Q: What does r2SCAN+rVV10 give for C7H12Cl6N6O6 (space group C2)?
A: The number of electrons in occupied 2p states per N atom is 4.0, the N 2p-band center vs. VBM (occupied states) is -5.15 eV, the number of electrons in occupied 3p states per Cl atom is 5.0 and the Cl 3p-band center vs. VBM (occupied states) is -2.56 eV.

Q: What does r2SCAN+rVV10 give for Ca1 Ni1 Sr1 Zn1 (space group R3m)?
A: The number of electrons in occupied 3d states per Ni atom is 9.2, the occupied Ni 3d band centre relative to E_F is -1.56 eV, the number of electrons in occupied 3d states per Zn atom is 10 and the occupied Zn 3d band centre relative to E_F is -7.39 eV.

Q: What does r2SCAN+rVV10 give for K1 Nb1 S4 Tl2 (space group Pmn2₁)?
A: The number of electrons in occupied 3p states per K atom is 6.0, the K 3p-band center vs. VBM (occupied states) is -13.05 eV, the number of electrons in occupied 6s states per Tl atom is 1.8, the Tl 6s-band center vs. VBM (occupied states) is -4.08 eV, the number of electrons in occupied 6p states per Tl atom is 1.0 and the number of electrons in occupied 4d states per Nb atom is 3.8.

Task: estimate the DFT (r2SCAN) result for Ag3 Ca2 Mg1 Sn4 (space group P4̄m2).
Answer: number of electrons in occupied 4d states per Ag atom 9.8, occupied Ag 4d band centre relative to E_F -5.17 eV, number of electrons in occupied 5s states per Sn atom 1.6, occupied Sn 5s band centre relative to E_F -7.32 eV, number of electrons in occupied 5p states per Sn atom 3.5 and occupied Sn 5p band centre relative to E_F -2.43 eV

Q: What does r2SCAN+rVV10 give for As1 F6 N1 O2 (space group C2/m)?
A: The number of electrons in occupied 4s states per As atom is 0.6, the As 4s-band center vs. VBM (occupied states) is -8.27 eV, the number of electrons in occupied 4p states per As atom is 0.9, the As 4p-band center vs. VBM (occupied states) is -4.56 eV, the number of electrons in occupied 2p states per N atom is 2.2 and the N 2p-band center vs. VBM (occupied states) is -9.54 eV.

Task: estimate the r2SCAN+U result for Mo1 O5 P1 (space group Pnma).
Answer: number of electrons in occupied 4d states per Mo atom 3.5, Mo 4d-band center vs. VBM (occupied states) -4.87 eV, number of electrons in occupied 3p states per P atom 1.0, P 3p-band center vs. VBM (occupied states) -6.31 eV, number of electrons in occupied 2p states per O atom 4.9 and O 2p-band center vs. VBM (occupied states) -4.07 eV

Task: estimate the r2SCAN+U result for Co2 Na4 O5 Rb2 (space group P4₂/mnm).
Answer: number of electrons in occupied 4p states per Rb atom 5.9, Rb 4p-band center vs. VBM (occupied states) -11.27 eV, number of electrons in occupied 3d states per Co atom 7.2, Co 3d-band center vs. VBM (occupied states) -2.98 eV, number of electrons in occupied 2p states per O atom 5.3 and O 2p-band center vs. VBM (occupied states) -2.25 eV

Task: estimate the DFT (r2SCAN) result for Hf4 Ru5 Ta1 (space group P4/mmm).
Answer: number of electrons in occupied 5d states per Hf atom 2.9, occupied Hf 5d band centre relative to E_F -3.35 eV, number of electrons in occupied 5d states per Ta atom 3.7, occupied Ta 5d band centre relative to E_F -3.76 eV, number of electrons in occupied 4d states per Ru atom 7.3 and occupied Ru 4d band centre relative to E_F -3.27 eV

Q: What does DFT (r2SCAN) give for Au2 Sr1 Zn3 (space group C2/m)?
A: The number of electrons in occupied 5d states per Au atom is 9.8, the occupied Au 5d band centre relative to E_F is -4.97 eV, the number of electrons in occupied 3d states per Zn atom is 10 and the occupied Zn 3d band centre relative to E_F is -7.64 eV.

Q: What does DFT (r2SCAN) give for O8 Pb1 Pt1 S2 (space group C2/m)?
A: The number of electrons in occupied 3p states per S atom is 1.2, the S 3p-band center vs. VBM (occupied states) is -7.86 eV, the number of electrons in occupied 2p states per O atom is 4.8 and the O 2p-band center vs. VBM (occupied states) is -4.76 eV.

Task: estimate the r2SCAN+U result for Br6 K2 Np1 Rb1 (space group P2₁/c).
Answer: number of electrons in occupied 4p states per Rb atom 6.0, Rb 4p-band center vs. VBM (occupied states) -10.42 eV, number of electrons in occupied 3p states per K atom 6.0, K 3p-band center vs. VBM (occupied states) -13.38 eV, number of electrons in occupied 6d states per Np atom 1.7 and number of electrons in occupied 5f states per Np atom 4.2

Q: What does DFT (r2SCAN) give for In1 Mg1 (space group Pmma)?
A: The number of electrons in occupied 5s states per In atom is 1.5, the occupied In 5s band centre relative to E_F is -5.38 eV, the number of electrons in occupied 5p states per In atom is 2.7 and the occupied In 5p band centre relative to E_F is -3.07 eV.

Q: What does DFT (r2SCAN) give for ordered Ba₂Ge₀.₅Si₀.₅ (space group R3̄m)?
A: The number of electrons in occupied 3p states per Si atom is 4.4 and the Si 3p-band center vs. VBM (occupied states) is -0.84 eV.

Task: estimate the DFT (r2SCAN) result for Ag3 Sc3 Zr2 (space group Immm).
Answer: number of electrons in occupied 3d states per Sc atom 1.8, occupied Sc 3d band centre relative to E_F -1.58 eV, number of electrons in occupied 4d states per Zr atom 3.2, occupied Zr 4d band centre relative to E_F -1.41 eV, number of electrons in occupied 4d states per Ag atom 9.7 and occupied Ag 4d band centre relative to E_F -5.35 eV

Q: What does DFT (r2SCAN) give for Cu1 La1 Pb1 (space group P6₃/mmc)?
A: The number of electrons in occupied 6s states per Pb atom is 1.5, the occupied Pb 6s band centre relative to E_F is -9.01 eV, the number of electrons in occupied 6p states per Pb atom is 3.2 and the occupied Pb 6p band centre relative to E_F is -2.09 eV.

Task: estimate the DFT (r2SCAN) result for Cr1 N2 Ni1 (space group I4̄2d).
Answer: number of electrons in occupied 3d states per Ni atom 8.4, occupied Ni 3d band centre relative to E_F -2.65 eV, number of electrons in occupied 3d states per Cr atom 4.4, occupied Cr 3d band centre relative to E_F -3.37 eV, number of electrons in occupied 2p states per N atom 4.2 and occupied N 2p band centre relative to E_F -4.97 eV